DFT results

rev-vdW-DF2//r2SCAN+rVV10 predicts that the reaction Ru(dmbd)(CO)3 → Ru(CO)3* + dmbd* (Ru(dmbd)(CO)3 = tricarbonyl(2,3-dimethylbutadiene)ruthenium) on bare Co(0001) (0.84 nm² cell) (remark: not checked against measurements) has a final-state energy with products adsorbed, relative to reactants at infinite separation of -2.63 eV.
rev-vdW-DF2 predicts that SiH* dissociation to H* + Si* over Si-terminated NbSi2(10-12) (remark: not checked against measurements) has a reaction energy at infinite separation of the adsorbed species of 0.01 eV.
rev-vdW-DF2 gives the elementary step C2H6* → 2CH3* on TiN(100) (N/Ti-terminated) (remark: not checked against measurements) a reaction energy at infinite separation of the adsorbed species of 0.81 eV.
rev-vdW-DF2//r2SCAN+rVV10 predicts that the reaction Ta(NtBu)(NMe2)3 → C10H26N4Ta* + H* (by C-H scission; Ta(NtBu)(NMe2)3 = (tert-butylimido)tris(dimethylamido)tantalum) at a full inhibitor layer of (dimethylamino)trimethylsilane (bound by SiMe3(NMe2) → SiC5H14N* + ½ H2; 1.9 per nm²) on bare Ru(0001) (1.57 nm² cell) (remark: not checked against measurements; the inhibitors move aside, over an unknown barrier) has a final-state energy with products adsorbed, relative to reactants at infinite separation of 0.40 eV.
RPBE//rev-vdW-DF2 predicts that the reaction acac* + NH3* → Hacac* + NH2* on Mo(111) (Hacac: acetylacetone (enol), acac: acetylacetonate) (remark: not checked against measurements) has a reaction energy at infinite separation of the adsorbed species of 0.52 eV.
rev-vdW-DF2 gives the dissociation of adsorbed CH3N into adsorbed CH3 and N on W(110) (remark: not checked against measurements) a reaction energy at infinite separation of the adsorbed species of -0.51 eV.
rev-vdW-DF2//r2SCAN+rVV10 predicts that the etch step (*Si)GeF3 + *Si-F → *Si + *Si + GeF4(g) (GeF4 leaving, with a neighbour's F; once the site has reacted with 2 F2) on Si0.5Ge0.5(100) (2×1) reconstruction with one F on each atom of the dimers (at a site where one Ge atom starts bonded to F at 1.70, F at 1.74, F at 1.75, Si at 2.38 Å, 1.22 nm² cell) (remark: r2SCAN+rVV10 missed its lab check on desorption; one random arrangement of the alloy; other bonds change too) has a reaction energy to the separated products of 2.16 eV and an energy to desorb the gaseous product of 0.37 eV.
rev-vdW-DF2//r2SCAN+rVV10 predicts that the reaction O-H* + O-AlCl2* → (O)2AlCl* + HCl (later ligand exchange; following O-H* + AlCl3 → O-AlCl2* + HCl; the grafted Al is bonded to one O and one OH of the surface) on amorphous InGaZnO4 with 6.9 OH/nm² (1.16 nm² cell) (remark: not checked against measurements; may be largely strain; one patch of a glass that a learned potential made; other bonds change too) has a reaction energy to the separated products of 1.63 eV.
rev-vdW-DF2 predicts that the reaction BBB* → B2* + B* on Si-terminated NiSi2(111) (remark: not checked against measurements; the surface itself rearranges) has a reaction energy at infinite separation of the adsorbed species of 1.02 eV.
RPBE//rev-vdW-DF2 gives the reaction SiCl2N(CH3)2* → SiClN(CH3)2* + Cl* on Si-terminated ZrSi2(021) (axes c < a < b) (remark: not checked against measurements) a reaction energy at infinite separation of the adsorbed species of -0.39 eV.
optB88-vdW//rev-vdW-DF2 predicts that *CH3C(O)CHC(O)CHO + *O → *CH3C(O)CHC(O)CO + *OH on Cu(111) (remark: not checked against measurements) has a reaction energy at infinite separation of the adsorbed species of -0.10 eV.
r2SCAN on r2SCAN+rVV10 geometries gives the reaction Si-O + H2 → Si-H + H-O of one molecule with one Si-O bond in Si28B6P4O75 glass (a borophosphosilicate with Si, B and P in the atomic proportions 14:3:2) (at one 1.61 Å bond picked as typical, with the attacked Si bonded to 4 O, and the leaving O to 2 Si at an angle of 137° to the bond) (remark: the same calculation in r2SCAN+rVV10 missed its lab check on reaction energies; the glass is a bond-switching model) a reaction energy ΔE referenced to the isolated molecule and the bare glass, negative if favorable of 1.50 eV.
optB88-vdW//rev-vdW-DF2 predicts that the reaction AlH2(N(CH3)3)* → AlH(N(CH3)3)* + H* on Al-terminated γ-TiAl(110) (remark: this method puts whole depositions too far uphill) has a reaction energy at infinite separation of the adsorbed species of -0.20 eV.
optB88-vdW//r2SCAN+rVV10 gives the reaction O-[C5H13O2Si]* + Hf(NMe2)4 → O-Hf(NMe2)3* + [C5H13O2Si]NMe2* (Hf(NMe2)4 = tetrakis(dimethylamido)hafnium) at a full inhibitor layer of trimethoxy(propyl)silane (bound by Si(nPr)(OMe)3 + H* → SiC5H13O2* + CH4O; 2.5 per nm²), less one molecule per cell, on amorphous HfO2 with 6.7 OH/nm² (1.19 nm² cell) (remark: not checked against measurements; one patch of a glass that a learned potential made; other bonds change too) a final-state energy with products adsorbed, relative to reactants at infinite separation of -0.56 eV.
ωB97M-V//r2SCAN+rVV10 gives the reaction Mo(cht)(CO)3 → Mo(cht)(CO)2* + CO (Mo(cht)(CO)3 = tricarbonyl(cycloheptatriene)molybdenum) at a full inhibitor layer of ethanol (bound by EtOH + OH* → C2H5O* + H2O; 5.4 per nm²), less one molecule per cell, on amorphous Al2O3 with 7.2 OH per nm² (1.11 nm² cell) (remark: not checked against measurements; a spectator ligand has slipped on or left its metal; one patch of a glass that a learned potential made; the slab has a lower form) a final-state energy with products adsorbed, relative to reactants at infinite separation of 1.22 eV.
r2SCAN+rVV10//rev-vdW-DF2 gives the reaction cyclo[CCHCHCHCH]* → cyclo[CCCHCHCH]* + H* on Al-terminated RuAl(100) (remark: not checked against measurements) a reaction energy at infinite separation of the adsorbed species of 0.02 eV.